First-principles data

With PBEsol+SOC, we obtain for Hf2Ti2Fe3Ir [P4mm] (2 + 2 superlattice) (remark: doubtful) a D(E) averaged from about 0.4 eV below to about 0.4 eV above EF of 0.693 states/eV per atom.

Calculations on NaCl-type HgTe with MGGAC yield a D(E) averaged from about 0.4 eV below to about 0.4 eV above EF of 0.476 states/eV per atom.

With DFT-PBEsol, we obtain for Co4NbTi [Pmma] (2 + 2 superlattice) a D(E) averaged from about 0.4 eV below to about 0.4 eV above EF of 1.434 states/eV per atom, a near-EF spin polarization of -10.56 % and a highest spin magnetic moment among all atomic sites of 0.404 μ_B.

Calculations on S2SnTe2Zr [Cm] with HSE06+D3(BJ) yield a D(E) averaged from about 0.4 eV below to about 0.4 eV above EF of 0.219 states/eV per atom.

Calculations on Pt3Ti2 [Cmcm] with DFT-r2SCAN yield a D(E) averaged from about 0.4 eV below to about 0.4 eV above EF of 0.602 states/eV per atom.

With vdW-DF-cx, we obtain for CaLaSeTe [P4mm] (2 + 2 superlattice) a D(E) averaged from about 0.4 eV below to about 0.4 eV above EF of 0.379 states/eV per atom.

With DFT-PBEsol, we obtain for Fe2InY2 [Cmmm] a D(E) averaged from about 0.4 eV below to about 0.4 eV above EF of 0.951 states/eV per atom.

Calculations on AgAu4Sr [P-6m2] with DFT-PBEsol yield a D(E) averaged from about 0.4 eV below to about 0.4 eV above EF of 0.361 states/eV per atom.

Calculations on AgAu [Pmma] (1 + 1 superlattice) with DFT-PBEsol yield a D(E) averaged from about 0.4 eV below to about 0.4 eV above EF of 0.287 states/eV per atom, a Voigt–Reuss–Hill shear modulus of 36.01 GPa, a Young's modulus (Voigt–Reuss–Hill average) of 99.79 GPa, a Poisson's ratio (Hill) of 0.386, a longitudinal sound velocity vl (polycrystalline) of 3.583 km/s and a transverse elastic wave velocity in the polycrystal of 1.546 km/s.

Calculations on MoPt2-type Pt2W with DFT-PBEsol yield a D(E) averaged from about 0.4 eV below to about 0.4 eV above EF of 0.518 states/eV per atom.

Calculations on LaScSiZr [Amm2] (1 + 1 superlattice) with DFT-PBEsol yield a D(E) averaged from about 0.4 eV below to about 0.4 eV above EF of 1.199 states/eV per atom.

Calculations on OSc2Zr [P6_3/mmc] with DFT (LDA) yield a D(E) averaged from about 0.4 eV below to about 0.4 eV above EF of 0.935 states/eV per atom.

Calculations on GaPdZr [P6_3/mmc] with LAK yield a D(E) averaged from about 0.4 eV below to about 0.4 eV above EF of 0.597 states/eV per atom.

With BEEF-vdW, we obtain for B2CrV [Amm2] (3 + 3 superlattice) a D(E) averaged from about 0.4 eV below to about 0.4 eV above EF of 0.539 states/eV per atom.

Calculations on TiAg [Pmma] with PBEsol+SOC yield a D(E) averaged from about 0.4 eV below to about 0.4 eV above EF of 1.056 states/eV per atom and a maximum absolute m_orb over all atomic sites of 0.009 μ_B.

With DFT-r2SCAN, we obtain for MoNNb [P4/nmm] a D(E) averaged from about 0.4 eV below to about 0.4 eV above EF of 0.299 states/eV per atom.

With AM05, we obtain for ordered Sr0.5Ca0.5Mg2InO [P4/mmm] (1 + 1 superlattice) a D(E) averaged from about 0.4 eV below to about 0.4 eV above EF of 0.335 states/eV per atom.

Calculations on Cu3Ir2Ru3 [P-6m2] (1 + 1 superlattice) with SCAN yield a D(E) averaged from about 0.4 eV below to about 0.4 eV above EF of 1.152 states/eV per atom.

With OFR2, we obtain for ordered Ta0.5Nb0.5VCr [P-4m2] (2 + 2 superlattice) a D(E) averaged from about 0.4 eV below to about 0.4 eV above EF of 0.605 states/eV per atom.

Calculations on C3SZr4 [Cmmm] with revTPSS yield a D(E) averaged from about 0.4 eV below to about 0.4 eV above EF of 0.289 states/eV per atom.

With DFT (LDA), we obtain for CrP [P6_3/mmc] a D(E) averaged from about 0.4 eV below to about 0.4 eV above EF of 0.571 states/eV per atom.

With DFT-r2SCAN, we obtain for C4HfNbSi2 [Pm] (2 + 2 superlattice) a D(E) averaged from about 0.4 eV below to about 0.4 eV above EF of 0.259 states/eV per atom.

Calculations on Ni6SiGe [Fm-3m] (1 + 1 superlattice) with DFT-PBEsol yield a D(E) averaged from about 0.4 eV below to about 0.4 eV above EF of 0.654 states/eV per atom.

With optPBE-vdW, we obtain for AlOs4 [I4/m] a D(E) averaged from about 0.4 eV below to about 0.4 eV above EF of 1.001 states/eV per atom.